Simulation summary

Task: estimate the DFT-LDA result for Al2TeSe4 in I4/m (-3% uniaxial strain along [110]).
Answer: strain-induced change in total energy 3.212 meV/atom and uniaxial stress σ (positive in tension) -1.445 GPa

Q: What does r²SCAN+rVV10 give for tetragonal silver lanthanum ruthenium germanide (AgLaRu2Ge2) in P4mm?
A: The DOS within ~0.2 eV of E_F is 0.285 states/eV per atom.

Q: What does HSE06 hybrid DFT give for tetragonal EuAgSn3 intermetallic in I4mm?
A: The volume is 28.0 Å³ per atom.

Q: What does DFT (PBEsol) give for tetragonal calcium copper arsenide (CaCu2As2) in I4/mmm?
A: The heat of formation is -0.50 eV/atom.